bond scission step AlH(CH3)2* → Al(CH3)2* + H* on the Al/Sc-terminated (111) facet of Al3Sc decorated with Al adatoms at 16.4 nm⁻², periodic surface cell of 1.16 square nanometres
functional: rev-vdW-DF2
remark: this method missed its lab check on clean surfaces' barriers; the surface itself rearranges; the layer rearranges into a lower form than its reference; an adsorbed state may be short-lived; the barrier may be too high, as the path starts above the reactants' lowest state; counts from the reactant's rearranged layer
transition-state energy relative to the adsorbed reactant: 0.46 eV
reverse Ea relative to isolated adsorbed products: 0.27 eV

second intermediate in the aqueous oxidation of the Si-Ge bond of SiH2(OH)-Ge(GeH3)3 (a cluster model of SiGe) by peracetic acid, 3 further explicit waters, etchant at 1 mol/L, multistep oxidation; at this point: adduct
functional: ωB97M-V/SMD//B3LYP-D4
WBI(Si–Ge_leaving): 0.93
IAO atomic charge at the Si centre: 0.87 e
IAO charge q(Ge) of the leaving atom: -0.18 e

a-HfO2 with a surface OH coverage of 6.7 per nm², reaction Hf(NEtMe)4 → HfC12H32N4(H)* (in which the surface's O-H bond parts, with what it took from the surface in brackets; Hf(NEtMe)4 = tetrakis(ethylmethylamido)hafnium) at a full inhibitor layer of (dimethylamino)trimethylsilane (bound by SiMe3(NMe2) + H* → SiC3H9* + C2H7N; 2.5 per nm²), less one molecule per cell,, 1.19 nm² surface unit cell, gas-phase pressure of 10 Pa
functional: transition-state theory on optB88-vdW//r²SCAN+rVV10
remark: not checked against measurements; a product has no bond to the surface, and might desorb; crowded by its periodic images; one patch of a glass that a learned potential made; the product can fall back, so it assumes a further step that takes 1 s; with estimated vibrations
log₁₀ of the net reaction rate per surface site (s⁻¹) at 150 °C, side reactions ignored: -4.7
log₁₀ of the net reaction rate per surface site (s⁻¹) at 250 °C, side reactions ignored: -6.9
log₁₀ of the net reaction rate per surface site (s⁻¹) at 350 °C, side reactions ignored: -9.0

amorphous Al2O3 surface at a coverage of 7.2 OH per nm², In atom (bonded to 3 C, and to O of the surface) of intact adsorbed InMe3, 0.90 nm⁻² coverage
functional: r²SCAN on r²SCAN+rVV10 geometries
remark: one small patch, and a learned potential made the glass; the surface is metastable, as it has a lower form; at best metastable, as a reacted form is lower; a bond of the surface opens
ground-state partial charge on In from Bader analysis: 1.30 e
QTAIM charge of In in the presence of the core hole, including the hole's charge: 1.67 e
core-hole-induced increase in the adsorbate's Bader electron count (overestimates CT): 0.12

breakup of the free negative ion SiCl3(SH)⁻ into SiCl2(SH) and Cl⁻ fragments
functional: ωB97M-V//ωB97X-D3(BJ)
remark: not checked against measurements
dissociation energy at 0 K: 1.73 eV

amorphous indium-zinc oxide (1:2 In:Zn), In atom (with a share of the trapped electrons; neighbours O at 2.09, 2.10, 2.17, 2.21 and 2.63 Å; nearest metal In at 2.96 Å; 2.31 Å from the defect) at an O vacancy holding one H (charge -1; as H on metal; the missing O was bonded to 4 In; nearest metals In at 1.9 Å, In at 2.2 Å, In at 2.3 Å, In at 2.7 Å and Zn at 2.9 Å)
functional: LAK on r²SCAN geometries
remark: such values missed their lab check, which had only other elements; a learned potential made the glass; it may ionize in a larger cell; metals trap two of the electrons, and in HSE06 such forms are almost never as stable as charge +1; the sign means little, as η is near 1
¹¹⁵In NQCC (C_Q): -255 MHz
quadrupole asymmetry parameter η: 0.98

amorphous mixed oxide of indium, gallium and zinc in the atomic proportions 2:1:1, O atom (bonded to 2 In and 1 Ga; 3.14 Å from the defect) at an O vacancy holding one H (charge -1; as H on metal; the missing O was bonded to 2 Ga and 1 Zn; nearest metals Ga at 1.7 Å, Ga at 1.9 Å, Zn at 2.4 Å, Ga at 2.6 Å and Ga at 3.7 Å)
functional: r2SCAN
remark: such values missed their lab check; a learned potential made the glass; the structure isn't a minimum in HSE06; metals trap two of the electrons, and in HSE06 such forms are almost never as stable as charge +1
C_Q(¹⁷O): 4.67 MHz
quadrupole asymmetry parameter η: 0.58

reaction H2* → 2 H* on Si-terminated CoSi2(111) precovered with 8.1 Cl per nm², periodic surface cell of 1.12 square nanometres
functional: harmonic transition-state theory on rev-vdW-DF2
remark: this method missed its lab check on clean surfaces' barriers; the surface itself rearranges; DFT didn't follow the whole path
log10 of the forward rate constant in s⁻¹ at 200 °C: -0.7
log10 of the forward rate constant in s⁻¹ at 300 °C: 1.2
log10 of the forward rate constant in s⁻¹ at 400 °C: 2.6
log10 of the reverse rate coefficient in s⁻¹ per surface site at 300 °C, for unit coverages of the reacting species: 1.3
log10 of the unblocked reaction probability per gas-surface encounter at 300 °C (no blocking by the layer): -10.5

C11b WSi2 with Si substituted on W sites at the (103)[010] symmetric tilt grain boundary, substituting for W on the boundary plane, one antisite atom per 1.00 nm²
functional: r2SCAN
remark: not checked against measurements
segregation energy from substitutional solution in the WSi2 bulk (negative when the solute is bound): -0.63 eV

c-Si, vacancy–Al defect pair (V_{Si}–Al_{Si}), charge 0, spin 1/2, about C2h symmetry, nucleus: Al with 6 Si at 2.75 to 2.80 Å, part of the defect, 2.75 Å from the atom with the most spin
functional: HSE06
remark: sensitive to the k-mesh; the isotropic part lacks core polarization
isotropic component of the aluminum-27 hyperfine interaction: -81.4 MHz
b(²⁷Al) = (A∥ − A_iso)/2: -1.15 MHz

amorphous indium-gallium oxide (1:5 In:Ga), O vacancy (charge +1; the missing O was bonded to 3 Ga; nearest metals Ga at 1.6 Å, Ga at 1.8 Å, Ga at 2.1 Å, Ga at 3.2 Å and Ga at 3.9 Å)
functional: HSE06
remark: not checked against measurements; a learned potential made the glass
energy relative to the average of the two neighboring charge states (positive if this form is never stable): 0.45 eV

hydroxylated beta-Ga2O3 (010) surface with 5.8 terminal and 5.8 bridging OH groups per square nanometre, reaction O-H* + GaEt3 → O-GaEt2* + C2H6 (first ligand exchange), 1.37 nm² simulation cell
functional: transition-state theory on rev-vdW-DF2//r²SCAN+rVV10
remark: r2SCAN+rVV10 missed its lab check on barriers; a lower path may exist
log10 of the rate constant in s⁻¹ from the adsorbed state at 100 °C: 4.0
log10 of the rate constant in s⁻¹ from the adsorbed state at 200 °C: 5.8
log10 of the rate constant in s⁻¹ from the adsorbed state at 300 °C: 6.9
log10 of the rate constant in s⁻¹ from the adsorbed state at 400 °C: 7.7

the reaction CH3C(N)(O)N* → CH3C(O)N* + N* on Cu(111)
functional: rev-vdW-DF2
remark: not checked against measurements
energy change of the surface reaction, each species adsorbed on its own: -1.16 eV

Mo (Im-3m, No. 229), freestanding 4.01 nm thick membrane with (110) surface orientation, made, 18-monolayer film, J ∥ [001], 300 K
functional: RPBE on rescaled r²SCAN geometries
remark: not checked against measurements
ballistic electrical conductance per unit width with a rigid -0.2 eV shift of the Fermi level: 61.2 G₀/nm
ballistic electrical conductance per unit width with a rigid -0.1 eV shift of the Fermi level: 62.3 G₀/nm
ballistic electrical conductance per unit width with a rigid +0.1 eV shift of the Fermi level: 67.8 G₀/nm
ballistic electrical conductance per unit width with a rigid +0.2 eV shift of the Fermi level: 73.1 G₀/nm

isolated neutral Si–W diatomic system, lowest electronic state identified
functional: scalar-relativistic r²SCAN
E(HOMO) at a distance of 2 Å: -5.02 eV
E(HOMO) at a distance of 2.2 Å: -4.82 eV

the reaction CF3C(O)CHC(CF)O* → CC(O)CHC(CF3)O* + F* on Ru(0001)
functional: RPBE//rev-vdW-DF2
transition-state energy relative to the adsorbed reactant: 0.52 eV

H3PO4-induced splitting of Ga(OH)2(H2O)-AsH2 (GaAs model cluster) at its Ga–As bond under aqueous conditions, 6 added explicit waters, c(etchant) = 1 mol/L, via initial addition of the new group to the metal
functional: r²SCAN-D4/SMD//B3LYP-D4
remark: this method missed its lab check; includes the metal's uptake of water; the metal may hold too few waters
ΔGRC relative to isolated reactants (T = 25 °C): -34.7 kJ mol⁻¹
Gibbs free energy change at 25 °C from the separated reactants to transition state 1 (Ga-O bond-forming step): -9.8 kJ mol⁻¹
Gibbs energy change at 25 °C from the separated reactants to the first intermediate (bond uncleaved, metal bearing a new group other than water): -54.4 kJ mol⁻¹
relative Gibbs energy of TS2 (hydrogen transfer, 25 °C, separated reactants as zero): 12.7 kJ mol⁻¹
Gibbs free energy of the second intermediate (bond intact, new non-water ligand on the metal) relative to the separated reactants at 25 °C: -14.0 kJ mol⁻¹

amorphous-phase Si2N2O, reaction Si-N + HF → Si-F + H-N of one molecule with one Si-N bond, for one typical Si–N bond of length 1.75 Å, Si bound to 2 O and 2 N, departing N bound to 3 Si, Si–N–Si angles of 131° and 132° to this bond
functional: r²SCAN on r²SCAN+rVV10 geometries
remark: the same calculation in r2SCAN+rVV10 missed its lab check on reaction energies; a learned potential made the glass
ΔEr with respect to the isolated gas molecule and the empty glass host (exothermic if < 0): 0.06 eV

amorphous InGaZnO4 (cooled at 3 K/ps), In atom (bonded to 5 O; 3.83 Å from the defect) at an O vacancy holding one H (charge +1; as H on metal; the missing O was bonded to 3 Ga; nearest metals Ga at 1.6 Å, Ga at 2.1 Å, Ga at 2.7 Å, Ga at 2.8 Å and In at 3.3 Å)
functional: r2SCAN
remark: not checked against measurements; a learned potential made the glass; includes a lasting rearrangement of the glass; without the cell's charged background, about 0.2 eV higher per unit of positive charge; with the core hole its sign may differ
initial-state indium 1s core-electron binding energy minus its mean value in the film without defects: -0.06 eV
In 1s binding energy shift without final-state effects, relative to the same atom in the absence of the defect: -0.07 eV

amorphous indium-gallium oxide (3:1 In:Ga), O atom (bonded to 4 In; 3.37 Å from the defect) at interstitial H (charge +1; as a hydroxyl; nearest metals In at 2.6 Å, In at 2.7 Å, In at 2.8 Å, In at 2.9 Å and In at 3.0 Å)
functional: r2SCAN
remark: not checked against measurements; a learned potential made the glass; includes a lasting rearrangement of the glass; without the cell's charged background, about 0.2 eV higher per unit of positive charge; with the core hole its sign may differ
initial-state oxygen 1s core-electron binding energy minus its mean value in the film without defects: 0.14 eV
O 1s binding energy shift without final-state effects, relative to the same atom in the absence of the defect: -0.07 eV

elementary step Me-amd_ads + CH3CH2OH_ads → HMe-amd_ads + CH3CH2O_ads on the (111) facet of Rh, HMe-amd: N,N'-dimethylacetamidine, Me-amd: N,N'-dimethylacetamidinate
functional: rev-vdW-DF2
stretched O-H bond length in the TS geometry (bond breaking): 1.18 Å
dTS(N-H), forming bond: 1.35 Å
modulus of the imaginary harmonic frequency of the transition structure on a rigid slab: 832 cm-1
net Bader charge of the adsorbate at the transition state: -0.56 e
ZPE correction to the forward barrier: -0.13 eV

CuAl (C2/m), (001) surface, outer planes as cut: AlCu/Al/Cu/Cu at depths of 0.0/0.1/1.3/1.4 Å, axes: 12.1 × 4.1 × 6.9 Å
functional: r²SCAN+rVV10//rev-vdW-DF2
remark: not checked against measurements
surface formation energy (at mid-range chemical potentials): 1.46 J m-2

La in place of Al at the 180° domain wall on (21-30) in wurtzite AlN, an IDB* with a kink every 2½ cells, whose step moves those kinks, charge 0, one defect per 82 Å² of wall
functional: LDA on r²SCAN+rVV10 geometries
remark: not checked against measurements
magnitude of ΔE between the domains on either side of the wall: 0.000 eV

gaseous tetrakis(tert-butoxo)titanium (Ti(OtBu)4), O atom (bonded to C and Ti; one of 4 alike), molecule in isolation
functional: r²SCAN on r²SCAN+rVV10 geometries
ground-state partial charge on O from Bader analysis: -1.16 e
QTAIM charge of O in the presence of the core hole, including the hole's charge: -0.70 e
full span of initial-state O 1s XPS shifts within the set of like atoms (highest − lowest): 0.41 eV

CH2N/Ni(111) adsorption system
functional: RPBE//rev-vdW-DF2
remark: the same calculation in rev-vdW-DF2 missed its lab check
formation energy relative to CH4(g), NH3(g) and H2(g): 1.95 eV

an O vacancy in amorphous In-Zn oxide (In:Zn = 1:1), mean over sites, Fermi level at the conduction band minimum, against ½O2
functional: HSE06
remark: a learned potential made the glass; not checked against measurements; some of its traps are shallow in r2SCAN, and may ionise in a larger cell
defect formation energy E^f[X^q] for q = 0: 3.14 eV

gas-phase dissociation SiHMeCl → SiHMe + Cl
functional: CCSD(T)//ωB97X-D3(BJ)
remark: not checked against measurements
bond dissociation energy (BDE) at 0 K: 3.69 eV

VCl4/α-cristobalite SiO2(101), single-silanol density 4.9 nm⁻², undissociated, 0.61 molecules/nm²
functional: ωB97M-V//r²SCAN+rVV10
remark: the same calculation in r2SCAN+rVV10 missed its lab check
electronic adsorption energy ΔE_ads, exothermic negative: -0.66 eV

gaseous SiHCl2Br, name: bromodichlorosilane
functional: r²SCAN-D4//ωB97X-D3(BJ)
remark: not checked against measurements
adiabatic electron affinity EA_ad: 0.85 eV
anion VDE: 2.74 eV

restructured, hydroxylated h-La2O3(0001) surface bearing OH, after uptake of 0.8 HF molecules per nm², in-plane supercell area: 1.20 nm2
functional: HSE06//r²SCAN+rVV10
remark: a rebuilt layer, which a real surface needn't reach
valence band maximum of the slab's upper half relative to vacuum: -5.39 eV
LUMO level of the upper half of the slab relative to vacuum: -0.88 eV

Cr diffusion along the Σ5 (310)[001] symmetric tilt grain boundary in fcc Au
functional: RPBE
remark: the same calculation in r2SCAN missed its lab check; may depend on the cell's width
diffusion barrier of the Cr_AuV_Au pair along [001]: 0.57 eV

amorphous gallium-zinc oxide (2:1 Ga:Zn), Ga atom (bonded to 4 O; 3.60 Å from the defect) at an O vacancy holding one H (charge -1; as H on metal; the missing O was bonded to 2 Ga and 2 Zn; nearest metals Ga at 1.1 Å, Ga at 1.7 Å, Zn at 2.5 Å, Ga at 3.2 Å and Zn at 3.4 Å)
functional: r2SCAN
remark: not checked against measurements; a learned potential made the glass; metals trap two of the electrons, and in HSE06 such forms are almost never as stable as charge +1; includes a lasting rearrangement of the glass; without the cell's charged background, about 0.2 eV higher per unit of positive charge; with the core hole its sign may differ
initial-state gallium 1s core-electron binding energy minus its mean value in the film without defects: 0.11 eV
Ga 1s binding energy shift without final-state effects, relative to the same atom in the absence of the defect: -0.03 eV